Computed values

compound; case; method; remark; quadrupole coupling C_Q of ¹¹⁵In [MHz]; field-gradient asymmetry η
a-InGaZnO4 obtained at a quenching rate of 270 K ps⁻¹; In atom (bonded to 5 O at 2.10 to 2.20 Å), melt-quench model no. 1, without defects; r2SCAN; "such values missed their lab check, which had only other elements; a learned potential made the glass"; 235; 0.29